Calculations on the elementary step Ni(PF₃)₃* + * → Ni(PF₃)₂* + PF₃* on Si-terminated NiSi₂(111) with rev-vdW-DF2 (remark: the saddle has no imaginary mode on a rigid slab) yield a dTS(Ni-P), breaking bond of 2.72 Å, a net charge on the adsorbate at the saddle point (Bader partitioning) of -0.28 e and a zero-point energy contribution to the forward activation barrier of -0.02 eV.